Relaxed structures from a DFT study of interstitial Zn at the As core of the Frank partial of vacancy type in GaAs (F-43m)

They can include metastable forms and reference structures, such as a clean host or a free molecule. Learned potentials proposed many of the starting structures, and made any amorphous part.

The defect in the dipole's cell (As308Ga308Zn, charge +2), relaxed in r2SCAN:
617
Lattice="21.3215 -21.2769 -1.8854 20.0624 21.2769 1.9412 0 0 16.0337" pbc="T T T"
As 23.978 -11.873 0.046
As 30.826 -11.129 0.021
Ga 26.294 -11.035 0.025
As 26.296 -8.578 0.032
Ga 28.534 -7.589 0.009
As 33.066 -7.4 0.041
Ga 7.858 -6.682 0.04
As 28.507 -5.185 0.023
Ga 24.008 -4.543 0.041
As 7.895 -4.215 0.029
Ga 30.551 -3.862 0.036
Ga 10.263 -3.703 -0.038
Ga 3.351 -2.975 0.026
As 24.097 -2.109 0.04
Ga 29.535 -1.685 0.035
Ga 26.358 -1.218 0.022
As 3.494 -0.486 0.037
As 37.715 -0.346 0.046
As 19.119 -18.34 0.086
Ga 21.506 -17.577 0.086
As 21.596 -15.115 0.067
Ga 23.951 -14.335 0.052
Ga 16.953 -14.105 0.074
As 17.007 -11.641 0.068
Ga 19.351 -10.952 0.062
Ga 12.433 -10.426 0.075
As 19.382 -8.501 0.061
As 12.448 -7.971 0.087
Ga 21.703 -7.755 0.051
Ga 14.816 -7.413 0.059
Ga 35.28 -6.228 0.057
As 21.708 -5.31 0.053
As 14.846 -4.978 0.063
Ga 17.192 -4.348 0.067
As 35.282 -3.711 0.052
Ga 37.644 -2.838 0.055
As 17.247 -1.924 0.09
Ga 19.564 -1.178 0.069
Ga 12.661 -0.84 0.102
As 12.774 1.48 0.943
As 7.418 6.184 1.919
Ga 9.46 7.705 1.856
As 14.115 7.722 1.941
Ga 11.686 11.402 1.929
Ga 27.48 -14.291 2.023
As 27.485 -11.783 2.035
Ga 29.662 -10.547 2.046
As 29.749 -8.098 2.047
Ga 25.152 -7.763 2.039
As 25.15 -5.312 2.042
Ga 27.405 -4.372 2.028
As 31.883 -4.237 2.046
As 4.484 -3.868 2.031
Ga 6.868 -3.245 2.049
As 27.72 -1.942 2.031
Ga 22.993 -1.249 2.049
As 34.069 -0.295 2.04
Ga 4.8 0.296 2.018
Ga 38.954 0.46 2.048
Ga 31.873 0.997 2.029
As 22.981 1.178 2.046
Ga 25.291 1.956 2.032
As 5.017 2.805 1.986
As 32.161 3.476 2.02
Ga 7.439 3.588 2.023
Ga 34.547 4.029 2.021
As 25.297 4.36 2.022
As 18.526 4.527 2.042
Ga 27.645 4.92 2.019
Ga 20.825 5.305 2.024
As 34.659 6.514 2.01
As 27.727 7.351 2.004
As 20.847 7.741 1.996
Ga 30.107 7.849 2.006
Ga 23.164 8.473 1.997
Ga 16.368 8.62 1.98
As 30.127 10.304 1.997
As 23.186 10.913 1.982
As 16.321 11.057 1.954
Ga 25.527 11.582 1.987
Ga 18.629 11.88 1.968
As 25.555 14.028 1.975
As 18.643 14.333 1.955
Ga 20.981 15.103 1.965
As 21.044 17.562 1.956
As 22.703 -18.407 2.089
Ga 17.946 -17.489 2.089
As 25.139 -15.146 2.055
As 18.073 -15.012 2.077
Ga 20.433 -14.277 2.073
As 20.486 -11.814 2.065
As 13.553 -11.348 2.069
Ga 22.82 -11.044 2.053
Ga 15.904 -10.728 2.073
As 22.844 -8.586 2.052
As 15.926 -8.277 2.075
As 8.957 -7.594 2.054
Ga 18.272 -7.632 2.067
Ga 11.307 -7.004 2.063
Ga 31.891 -6.737 2.052
As 18.294 -5.192 2.073
As 11.319 -4.517 2.069
Ga 20.608 -4.458 2.06
Ga 13.729 -4.181 2.084
Ga 34.058 -2.912 2.05
As 20.684 -2.02 2.064
As 13.714 -1.782 2.115
Ga 16.089 -1.104 2.078
As 7.124 -0.747 2.06
As 16.251 1.298 2.096
Ga 18.529 2.098 2.062
Ga 13.996 5.338 2.187
As 11.565 4.88 2.638
As 12.703 1.531 3.423
As 10.855 7.009 3.708
Ga 12.928 8.359 3.929
As 12.901 10.775 3.933
As 15.155 14.277 3.947
As 17.507 17.609 3.948
As 19.972 20.879 3.944
Ga 26.278 -11.039 4.043
As 26.283 -8.577 4.047
As 12.452 -7.957 4.045
Ga 28.5 -7.548 4.043
As 33.073 -7.433 4.049
As 28.488 -5.156 4.047
Ga 24.011 -4.545 4.05
Ga 30.547 -3.857 4.049
Ga 3.349 -2.971 4.026
Ga 29.531 -1.68 4.02
Ga 26.359 -1.221 4.045
As 3.495 -0.483 3.997
Ga 1.161 0.398 3.991
As 30.533 0.508 4.038
Ga 35.363 0.522 4.035
As 26.389 1.158 4.046
Ga 21.855 2.019 4.049
Ga 15.051 2.139 4.019
As 35.626 3.05 4.029
Ga 3.775 3.655 3.976
As 28.735 4.116 4.043
As 21.907 4.452 4.036
Ga 31.125 4.473 4.037
Ga 24.218 5.19 4.042
As 31.216 6.929 4.016
Ga 33.581 7.47 4.018
As 24.272 7.617 4.002
As 17.455 7.796 3.997
Ga 26.615 8.263 3.987
Ga 19.753 8.593 4.004
As 26.642 10.695 3.986
As 19.754 11.038 3.979
Ga 29.018 11.224 3.999
Ga 15.149 11.808 3.958
Ga 22.08 11.789 3.985
As 22.115 14.243 3.972
Ga 24.466 14.939 3.982
Ga 17.475 15.143 3.958
Ga 19.874 18.402 3.955
As 19.12 -18.342 4.095
Ga 21.507 -17.581 4.095
As 21.595 -15.119 4.078
Ga 23.949 -14.339 4.067
Ga 16.953 -14.111 4.08
As 23.967 -11.876 4.06
As 17.008 -11.647 4.074
Ga 19.352 -10.954 4.071
Ga 12.441 -10.412 4.059
As 19.383 -8.503 4.07
Ga 21.705 -7.758 4.059
Ga 14.816 -7.396 4.09
Ga 7.86 -6.673 4.063
Ga 35.28 -6.241 4.061
As 21.71 -5.311 4.062
As 14.841 -4.957 4.111
Ga 17.189 -4.336 4.077
As 7.898 -4.202 4.071
As 35.282 -3.72 4.05
Ga 37.641 -2.841 4.062
As 24.097 -2.111 4.055
As 17.241 -1.912 4.072
Ga 19.557 -1.17 4.057
Ga 12.679 -0.807 4.134
As 37.713 -0.347 4.051
Ga 8.244 0.069 4.142
As 19.549 1.263 4.094
As 8.539 2.587 4.051
As 15.189 4.527 4.103
Ga 17.456 5.368 4.053
Ga 10.262 -3.679 4.171
Ga 10.962 3.148 4.264
As 10.339 -1.252 4.813
Ga 28.608 1.828 4.8
Ga 9.54 7.395 5.812
As 9.592 9.93 5.839
As 7.357 6.161 5.9
As 14.006 7.548 5.947
Ga 11.687 11.356 5.936
Ga 27.493 -14.298 6.048
As 27.495 -11.794 6.037
Ga 29.711 -10.633 5.967
As 29.77 -8.159 6.01
Ga 31.889 -6.752 6.044
As 31.886 -4.245 6.05
As 4.465 -3.861 6.038
As 27.733 -1.929 6.048
As 34.128 -0.328 6.047
Ga 4.662 0.332 6.022
Ga 31.933 0.876 6.038
Ga 25.214 1.916 6.04
As 4.952 2.818 5.991
As 32.159 3.411 6.028
Ga 7.356 3.616 6.017
Ga 34.533 4.02 6.032
As 25.335 4.343 6.029
Ga 27.67 5.057 6.025
Ga 20.816 5.296 6.046
As 34.658 6.505 6.024
As 27.713 7.452 6.012
As 20.865 7.736 6.004
Ga 30.111 7.869 6.014
Ga 16.266 8.536 5.989
Ga 23.178 8.478 6.006
As 30.136 10.321 6.006
As 23.192 10.917 5.991
As 16.289 10.995 5.965
Ga 25.537 11.569 5.997
Ga 18.601 11.851 5.978
As 25.562 14.022 5.989
As 18.63 14.312 5.964
Ga 20.972 15.094 5.972
As 21.041 17.557 5.961
As 22.694 -18.407 6.107
Ga 17.947 -17.489 6.097
As 25.144 -15.146 6.072
As 18.072 -15.011 6.087
Ga 20.432 -14.278 6.083
As 20.484 -11.815 6.076
As 13.543 -11.327 6.076
Ga 22.816 -11.043 6.066
Ga 15.904 -10.742 6.08
As 22.841 -8.585 6.064
As 15.929 -8.296 6.081
Ga 25.148 -7.762 6.053
As 8.978 -7.597 6.062
Ga 18.27 -7.633 6.075
Ga 11.36 -7.114 6.075
As 25.148 -5.31 6.055
As 18.289 -5.195 6.079
As 11.408 -4.681 6.082
Ga 20.602 -4.462 6.066
Ga 27.396 -4.353 6.05
Ga 13.736 -4.016 6.101
Ga 6.83 -3.191 6.061
Ga 34.073 -2.934 6.055
As 20.652 -2.025 6.07
As 13.844 -1.557 6.144
Ga 22.966 -1.259 6.056
Ga 16.196 -1.032 6.087
As 6.918 -0.652 6.078
Ga 38.962 0.456 6.056
As 22.933 1.168 6.052
As 16.035 1.374 6.131
Ga 18.378 2.117 6.079
As 18.512 4.54 6.076
Ga 13.902 5.102 6.08
As 12.114 3.437 6.37
As 10.374 -1.202 7.34
Ga 28.608 1.83 7.273
As 10.706 6.892 7.839
Ga 12.837 8.232 7.939
As 12.878 10.688 7.938
Ga 26.291 -11.04 8.049
Ga 28.526 -7.585 8.021
As 33.07 -7.433 8.05
As 28.502 -5.181 8.037
As 7.914 -4.192 8.041
Ga 10.273 -3.639 7.982
Ga 3.351 -2.965 8.042
Ga 26.353 -1.214 8.041
As 3.497 -0.478 8.05
Ga 8.329 0.191 7.951
Ga 1.16 0.398 8.029
As 30.532 0.508 8.037
As 26.39 1.163 8.035
As 8.586 2.822 8.022
As 35.627 3.046 8.036
Ga 3.76 3.656 7.992
As 28.735 4.122 8.012
As 21.917 4.45 8.047
Ga 31.127 4.474 8.017
Ga 24.225 5.19 8.019
As 31.217 6.93 8.016
Ga 33.578 7.484 8.022
As 24.274 7.618 8.015
As 17.456 7.79 7.987
Ga 26.615 8.263 8.034
Ga 19.753 8.59 7.995
As 26.643 10.695 8.012
As 19.754 11.035 7.983
Ga 29.016 11.225 8.01
Ga 15.118 11.776 7.959
Ga 22.08 11.79 7.991
As 22.112 14.244 7.979
As 15.145 14.258 7.953
Ga 24.462 14.945 7.985
Ga 17.468 15.135 7.964
As 17.506 17.605 7.955
Ga 19.878 18.404 7.962
As 19.996 20.881 7.951
As 19.116 -18.34 8.105
Ga 21.502 -17.576 8.107
As 21.597 -15.116 8.089
Ga 23.952 -14.336 8.078
Ga 16.955 -14.108 8.091
As 23.975 -11.874 8.067
As 17.009 -11.644 8.086
Ga 19.352 -10.952 8.08
Ga 12.435 -10.42 8.091
As 26.293 -8.581 8.052
As 19.382 -8.501 8.079
As 12.45 -7.964 8.102
Ga 21.702 -7.755 8.07
Ga 14.814 -7.398 8.074
Ga 7.867 -6.664 8.056
Ga 35.277 -6.245 8.068
As 21.706 -5.309 8.07
As 14.843 -4.959 8.076
Ga 24.005 -4.543 8.059
Ga 17.188 -4.329 8.083
Ga 30.548 -3.86 8.051
As 35.282 -3.723 8.066
Ga 37.641 -2.844 8.07
As 24.093 -2.108 8.057
As 17.234 -1.905 8.107
Ga 29.532 -1.683 8.05
Ga 19.552 -1.171 8.086
Ga 12.682 -0.592 8.118
As 37.713 -0.349 8.062
Ga 35.363 0.52 8.059
As 19.552 1.261 8.053
Ga 21.855 2.018 8.056
Ga 10.698 4.384 8.115
As 15.111 4.528 8.119
Ga 17.391 5.363 8.08
Ga 14.934 2.126 8.236
As 12.575 1.748 8.906
Ga 9.476 7.591 9.806
As 14.1 7.677 9.942
As 9.536 10.05 9.892
Ga 11.688 11.36 9.931
Ga 29.674 -10.569 10.011
As 29.755 -8.116 10.039
Ga 31.891 -6.746 10.05
Ga 27.403 -4.37 10.043
As 4.5 -3.849 10.043
Ga 6.886 -3.198 10.038
As 27.718 -1.941 10.047
As 7.166 -0.681 10.019
Ga 4.807 0.306 10.028
Ga 31.874 0.997 10.045
Ga 25.289 1.957 10.05
As 4.961 2.81 10.009
As 32.162 3.475 10.036
Ga 7.344 3.618 9.984
Ga 34.548 4.028 10.037
As 25.297 4.361 10.043
Ga 27.646 4.921 10.037
Ga 20.821 5.308 10.048
As 7.37 6.189 9.951
As 34.661 6.512 10.027
As 27.729 7.352 10.022
As 20.85 7.744 10.011
Ga 30.109 7.849 10.023
Ga 23.167 8.478 10.014
Ga 16.349 8.603 9.98
As 30.131 10.304 10.014
As 23.191 10.92 9.998
As 16.313 11.041 9.968
Ga 25.532 11.593 10.004
Ga 18.621 11.874 9.981
As 25.564 14.041 9.992
As 18.64 14.328 9.972
Ga 20.981 15.104 9.981
As 21.044 17.563 9.972
As 22.695 -18.407 10.116
Ga 17.946 -17.49 10.109
As 25.142 -15.148 10.087
As 18.073 -15.013 10.096
Ga 20.433 -14.277 10.093
Ga 27.486 -14.296 10.063
As 20.486 -11.815 10.084
As 27.488 -11.788 10.059
As 13.554 -11.348 10.084
Ga 22.82 -11.044 10.073
Ga 15.904 -10.726 10.087
As 22.844 -8.586 10.071
As 15.926 -8.274 10.086
Ga 25.151 -7.763 10.058
As 8.962 -7.592 10.064
Ga 18.271 -7.627 10.083
Ga 11.31 -6.99 10.076
As 25.149 -5.312 10.059
As 18.292 -5.187 10.086
As 11.322 -4.502 10.078
Ga 20.606 -4.455 10.076
As 31.885 -4.244 10.054
Ga 13.726 -4.126 10.082
Ga 34.058 -2.915 10.061
As 20.679 -2.017 10.079
As 13.693 -1.723 10.091
Ga 22.988 -1.248 10.066
Ga 16.072 -1.077 10.102
As 34.069 -0.296 10.055
Ga 38.953 0.459 10.063
As 22.98 1.179 10.06
As 16.24 1.319 10.107
Ga 18.513 2.101 10.079
As 18.524 4.53 10.067
Ga 13.991 5.287 10.13
As 11.565 4.777 10.496
As 12.732 1.484 11.44
As 10.863 6.904 11.678
Ga 12.91 8.309 11.923
As 12.897 10.738 11.943
Ga 28.509 -7.558 12.04
Ga 3.349 -2.973 12.038
Ga 29.533 -1.683 12.031
As 3.493 -0.486 12.003
Ga 1.159 0.398 12.005
Ga 15.033 2.127 12.038
As 8.505 2.552 11.999
As 35.626 3.049 12.047
Ga 3.763 3.653 12.006
As 31.217 6.928 12.033
Ga 33.582 7.47 12.033
As 24.273 7.619 12.019
As 17.446 7.794 12.004
Ga 26.615 8.265 12.003
Ga 19.748 8.592 12.014
As 26.645 10.698 12.001
As 19.754 11.039 11.992
Ga 29.021 11.226 12.013
Ga 15.14 11.794 11.97
Ga 22.082 11.794 11.999
As 22.121 14.249 11.987
As 15.152 14.267 11.96
Ga 24.474 14.953 11.997
Ga 17.472 15.139 11.972
As 17.504 17.605 11.963
Ga 19.872 18.401 11.97
As 19.97 20.878 11.959
As 19.12 -18.341 12.116
Ga 21.507 -17.581 12.12
As 21.596 -15.119 12.1
Ga 23.95 -14.34 12.09
Ga 16.951 -14.11 12.097
As 23.971 -11.876 12.079
As 17.007 -11.645 12.089
Ga 19.351 -10.953 12.087
Ga 26.283 -11.037 12.061
Ga 12.441 -10.413 12.072
As 26.287 -8.577 12.063
As 19.383 -8.502 12.084
As 12.451 -7.959 12.055
Ga 21.704 -7.756 12.076
Ga 14.815 -7.392 12.095
As 33.071 -7.424 12.053
Ga 7.858 -6.679 12.066
Ga 35.28 -6.235 12.07
As 21.709 -5.31 12.077
As 28.493 -5.163 12.054
As 14.84 -4.952 12.101
Ga 24.01 -4.544 12.066
Ga 17.187 -4.334 12.092
As 7.895 -4.209 12.06
Ga 30.549 -3.86 12.057
As 35.282 -3.716 12.064
Ga 37.643 -2.839 12.077
As 24.097 -2.11 12.07
As 17.236 -1.91 12.084
Ga 19.554 -1.17 12.075
Ga 26.36 -1.223 12.062
As 37.714 -0.345 12.067
Ga 8.232 0.042 12.147
As 30.534 0.506 12.054
Ga 35.363 0.522 12.051
As 26.39 1.156 12.062
As 19.556 1.263 12.103
Ga 21.859 2.02 12.066
Ga 10.929 3.049 12.08
As 28.737 4.115 12.059
As 15.147 4.519 12.105
As 21.906 4.453 12.058
Ga 31.127 4.473 12.053
Ga 24.217 5.192 12.062
Ga 17.427 5.365 12.069
Ga 10.26 -3.694 12.182
Ga 12.676 -0.82 12.151
As 10.334 -1.273 12.832
Ga 28.609 1.827 12.816
Ga 9.571 7.398 13.783
As 9.584 9.951 13.824
As 7.403 6.127 13.937
Ga 11.684 11.367 13.932
Ga 29.712 -10.621 13.968
As 29.771 -8.148 14.019
As 6.871 -0.743 14.04
Ga 4.647 0.313 14.035
As 4.978 2.8 14.008
As 32.159 3.411 14.046
Ga 7.405 3.563 13.982
Ga 34.532 4.02 14.049
As 25.338 4.342 14.045
Ga 27.672 5.056 14.041
As 34.657 6.505 14.041
As 27.713 7.451 14.028
As 14.016 7.587 13.971
As 20.858 7.735 14.017
Ga 30.111 7.869 14.03
Ga 23.173 8.476 14.021
Ga 16.282 8.553 13.998
As 30.136 10.321 14.021
As 23.188 10.915 14.006
As 16.294 11.01 13.982
Ga 25.534 11.566 14.011
Ga 18.607 11.856 13.991
As 25.559 14.018 14.003
As 18.632 14.316 13.98
Ga 20.974 15.095 13.986
As 21.041 17.557 13.975
As 22.713 -18.407 14.126
Ga 17.944 -17.488 14.116
As 25.16 -15.15 14.089
As 18.07 -15.01 14.104
Ga 20.428 -14.276 14.099
Ga 27.515 -14.309 14.062
As 20.484 -11.813 14.092
As 27.504 -11.801 14.052
As 13.542 -11.327 14.091
Ga 22.816 -11.04 14.082
Ga 15.902 -10.74 14.093
As 22.843 -8.583 14.08
As 15.926 -8.294 14.091
Ga 25.151 -7.758 14.068
As 8.971 -7.601 14.074
Ga 18.269 -7.636 14.09
Ga 11.357 -7.135 14.087
Ga 31.891 -6.745 14.055
As 25.15 -5.308 14.071
As 18.289 -5.199 14.092
As 11.407 -4.707 14.089
Ga 20.603 -4.464 14.083
Ga 27.404 -4.362 14.063
As 31.886 -4.239 14.063
Ga 13.743 -4.063 14.108
As 4.444 -3.888 14.051
Ga 6.809 -3.257 14.055
Ga 34.074 -2.931 14.071
As 20.656 -2.028 14.084
As 27.738 -1.937 14.062
As 13.853 -1.613 14.139
Ga 22.97 -1.26 14.072
Ga 16.202 -1.057 14.114
As 34.129 -0.326 14.064
Ga 38.963 0.457 14.073
Ga 31.933 0.875 14.055
As 22.936 1.167 14.067
As 16.063 1.355 14.123
Ga 25.217 1.915 14.057
Ga 18.404 2.114 14.092
As 18.493 4.539 14.092
Ga 13.963 5.148 14.115
Ga 20.805 5.296 14.063
As 11.706 4.053 14.185
Ga 28.609 1.829 15.289
As 10.328 -1.269 15.357
Ga 10.942 2.586 15.902
As 10.755 7.366 15.88
Ga 8.182 -0.021 15.976
Ga 1.161 0.398 16.047
As 8.491 2.49 16.015
Ga 3.791 3.65 16.012
As 28.735 4.122 16.029
Ga 31.126 4.475 16.034
Ga 24.225 5.189 16.032
As 31.216 6.931 16.033
Ga 33.576 7.485 16.038
As 24.27 7.616 16.03
As 17.449 7.794 16.007
Ga 26.612 8.26 16.049
Ga 12.948 8.423 15.965
Ga 19.751 8.585 16.013
As 26.638 10.691 16.027
As 12.914 10.825 15.956
As 19.749 11.03 15.999
Ga 29.012 11.221 16.024
Ga 15.159 11.841 15.978
Ga 22.074 11.781 16.007
As 22.102 14.232 15.995
As 15.16 14.303 15.97
Ga 24.449 14.924 16.001
Ga 17.483 15.157 15.98
As 17.513 17.62 15.971
Ga 19.885 18.41 15.979
As 19.999 20.885 15.968
As 30.533 0.507 16.054
Ga 35.363 0.521 16.076
As 26.392 1.16 16.051
As 19.561 1.255 16.07
Ga 21.864 2.016 16.073
As 35.625 3.047 16.053
As 21.917 4.448 16.057
Ga 17.383 5.368 16.098
Ga 15.071 2.159 16.215
As 15.069 4.549 16.177
Zn 11.081 5.13 16.323
